Compound, Case, Method, Remark, Computed average energy above E_v of the dopant-induced gap band in the majority-spin channel [eV], Computed lower edge of the majority-spin in-gap impurity band relative to the VBM [eV], "Computed top of the spin-up (majority) in-gap impurity band, referenced to the valence band top [eV]", in-gap impurity band filling (majority spin) [%], Ti-projected weight of the in-gap impurity band (majority spin) [%], Contribution from the neighbours of Ti to the impurity band in the band gap (majority spin) [%]
"Ti-doped Zn₂SnO₄ (P₄₁₂₂), 12.5% Ti_Zn, 3.1×10²¹ cm⁻³", "uncharged dopants in a regular array, each next to 6 oxygen atoms, r2SCAN lattice as before doping, SOC ignored", HSE06 on r²SCAN geometries, not checked against measurements; the valence band edge is ill-defined, 2.41, 2.25, 2.51, 100, 86, 7